compound, system, theory, remark, result
the reaction cyclo[CH2CH2CH2CH2CH2CH2CHCH]* → cyclo[CH2CH2CH2CHCH2CH2CHCH]* + H* on Rh(100), -, RPBE//rev-vdW-DF2, -, activation barrier relative to the adsorbed reactant 1.32 eV; ETS relative to the gas-phase reactant 0.96 eV
the reaction Ir(CH2CHCH2)3* → Ir(CH2CHCH2)2(CH2CCH2)* + H* on Ir(211) precovered with 7.7 NH per nm², 1.82 nm² cell, RPBE//rev-vdW-DF2, "the reactant is unbound in this method, so this means little", activation barrier relative to the adsorbed reactant 0.89 eV
MoO2F2(ads) → MoOF2(ads) + O(ads) on Mo(110) at a Si precoverage of 10.7 nm⁻², cell cross-section 1.12 nm^2, r2SCAN+rVV10//rev-vdW-DF2, "the same calculation in rev-vdW-DF2 missed its lab check on clean surfaces' barriers; the surface itself rearranges; an adsorbed state may be short-lived; the barrier may be too high, as the path starts above the reactants' lowest state", activation barrier relative to the adsorbed reactant 1.22 eV
conversion of adsorbed CH3CH(CH3)OH to adsorbed CH3CH(CH3)O plus adsorbed hydrogen on Ru(0001) covered beforehand by 1.3 DMBD per nm², "1.59 nm² cell, dmbd: 2,3-dimethylbutadiene", rev-vdW-DF2, this method missed its lab check on clean surfaces' barriers, activation barrier relative to the adsorbed reactant 0.56 eV